{"formula": "MnCu2Zn", "sg": "P4/mmm, no. 123", "case": "ε_biax = -0.5% in the (001) plane", "xc": "MACE-MPA-0 (machine-learned potential)", "remark": "doubtful: it relaxed to a cell whose proportions differ from the given one's by over 8%", "V/N [Å^3/atom]": 13}
{"formula": "Cs2TlPO4", "sg": "Imm2, no. 44", "xc": "WC", "calculated minimum direct band gap [eV]": 3.779}